DFT results

With rev-vdW-DF2, we obtain for ScZnInO4 in R3m (+1.5% biaxial strain in the (0001) plane, other dimensions held) an E_strain of 6.480 meV/atom and an average in-plane stress (tensile positive) of 5.249 GPa.